LDA run on lanthanum aluminum germanide, (110)-cut slab, ~8 Å thick finished: average DOS within approximately ±0.2 eV of the Fermi level = 0.489 states/eV per atom
PBEsol run on ScAlN2 in I41/amd, (101) surface, 7.7 Å film finished: average distance from each atom to its closest neighbor = 1.971 Å, vertical distance between the film's topmost and bottommost nuclei = 6.832 Å, minimum distance between any two atoms = 1.914 Å
r2SCAN+D3(BJ) run on HfSSe in P21/m, sheet, 2 layers finished: ionization energy = 6.2 eV
r2SCAN run on ZrSnS4(110) in Imma, film thickness 7.6 Å finished: electron affinity χ = 5.1 eV
SevenNet-l3i5 (machine-learned potential) run on In2AlGaP4(010) in Cm, film thickness 10.1 Å finished: surface energy per unit area = 0.7 J/m^2
PBE run on CoB in Pnma, (001) surface, 7.8 Å film finished: average DOS within approximately ±0.2 eV of the Fermi level = 0.730 states/eV per atom
HSEsol run on MnPtS4, sheet (remark: doubtful: the step to a band edge, which was taken from another method's bands, may not hold here) finished: electron affinity χ = 5.6 eV
PBE+D3 run on Cu2STe in P4mm, sheet, 1 layer (remark: doubtful) finished: work function Φ = 6.1 eV
LDA run on ordered Sn0.25Si0.25Ge0.5(100) in C2/m, 13.7 Å film with H-terminated surfaces finished: electron affinity χ = 4.3 eV
HSE03 run on monoclinic chromium(III) chloride, two-dimensional (2D) nanosheet, 2 monolayers finished: max. atomic spin moment m_s = 3.004 μ_B
PBE run on fcc copper(110), film thickness 8.9 Å finished: average DOS within approximately ±0.2 eV of the Fermi level = 0.285 states/eV per atom
LDA run on 2H-silicon carbide(10-10) in P63mc, 13.3 Å film with H-terminated surfaces finished: electron affinity χ = 2.6 eV